We ran r2SCAN, for the best-conducting or the mean polarisation on intermetallic Mg5PdAl3 (No. 189) and found that its energy ħω_pl of the lowest plasma resonance (highest-conductivity or mean polarisation) is 13.28 eV.
When SrGe3 (Pm-3m) (wavelength: 532, thickness: 10) is calculated with DFT (PBEsol), the yellowness (b*) is 2, the C* (CIE L*C*h) is 3, the flat-surface solar absorptance is 19 %, the visible light transmittance of a film 10 nm thick is 14 %, the width of the spectral range with hyperbolic behavior is 0.00 eV and the reflectance difference between polarizations at 532 nm is 0 points.
We ran r2SCAN meta-GGA on intermetallic Fe2Al (No. 139) and found that its formation energy is -0.20 eV/atom.
When platinum diboride (PtB2) (No. 166) is calculated with r2SCAN meta-GGA, the formation energy is 0.32 eV/atom.
We ran r2SCAN+rVV10 on the sodium platinum selenide NaPt2Se3 (No. 166) and found that its lowest optical phonon frequency is 63 1/cm, its ω_max(Γ) with LO–TO splitting is 232 1/cm and its frequency of Na vibrating in phase with its periodic images is 117 1/cm.
We ran r2SCAN meta-GGA on MoTc3 (Pm-3m) and found that its crystal density is 11.05 g/cm^3, its energy above the lowest-energy combination of other phases is 129 meV per atom, its cohesion energy is 5.98 eV/atom and its DOS(EF) is 0.92 per eV per atom.
We ran r2SCAN meta-GGA on intermetallic CaPtAl2 (No. 63) and found that its mean atomic volume is 20.0 A^3/atom.
We ran r2SCAN meta-GGA on γ′-tetrairon mononitride and found that its ωp,min over all directions is 3.20 eV, its largest principal value of the plasma frequency tensor is 3.20 eV, its √⟨v_F²⟩ is 3.03 10⁵ m/s, its resistivity–mean free path product is 17.2 10⁻¹⁶ Ω m², its minimum ρλ over the transport axes is 17.2 10⁻¹⁶ Ω m² and its product of bulk resistivity and mean free path along the least favourable axis is 17.2 10⁻¹⁶ Ω m².
We ran HSE06 hybrid DFT on Sr2TaO3N (Immm) and found that its formation energy is -2.56 eV/atom.
We ran r2SCAN meta-GGA on the sodium calcium rhodium silicide Na2CaRhSi (No. 129) and found that its flat-surface solar absorptance is 35 %, its plasmonic quality factor −ε1/ε2 at 633 nm is 0.83, its reflectance at 633 nm is 58 %, its visible light transmittance of a film 10 nm thick is 55 %, its reflectance difference between polarizations at 633 nm is 19 points and its Ep,mid/Ep,max of the three principal plasma energies is 1.
When intermetallic Ta2Ni3 (No. 129) is calculated with r2SCAN+rVV10, the crystal density is 13.41 g/cm^3, the energy above the lowest-energy combination of other phases is 26 meV per atom, the cohesion energy is 6.57 eV/atom and the DOS(EF) is 0.43 per eV per atom.
When NaCo(CO3)2 (No. 167) is calculated with HSE06 hybrid DFT, the theoretical energy band gap is 4.24 eV.
When LaRhGa3 (Cmcm) is calculated with r2SCAN meta-GGA, the phonon-limited resistivity at 300 K along the most conductive direction (r2SCAN) is 27.14 μΩ·cm, the ratio of the largest to the smallest principal resistivity calculated with r2SCAN is 1.71, the Ziman resistivity ρe-ph at T = 77 K (r²SCAN) is 6.03 μΩ·cm, the phonon-limited temperature coefficient of resistivity α (r2SCAN, 300 K) is 0.353 % per K, the r2SCAN Drude scattering time τ at 300 K is 12.2 fs and the Drude plasma frequency calculated with r2SCAN is 3.48 eV.
We ran r2SCAN meta-GGA on Li4Mg2ON2 (P-3m1) and found that its magnetic moment is 0.00 μB per atom.
When Sr3SiI2 (No. 71) is calculated with r2SCAN+rVV10, the magnetic moment is 0.00 μB per atom.
When beta-tin(II) tetraborate (gap: G0W0) is calculated with the Bethe-Salpeter equation (on r2SCAN's bands), the S1 exciton binding energy (BSE) is 0.492 eV, the splitting between the lowest singlet and the lowest bright exciton is 0.000 meV, the energy difference ΔE between the first non-dark singlet state and the lowest singlet state is 0.000 meV, the first bright exciton's total oscillator strength is 0.76 per nm³, the oscillator strength f of the lowest-energy bright exciton, maximized over light polarization is 2.3 per nm³ and the energy of the lowest singlet exciton relative to the lowest triplet is 1267.3 meV.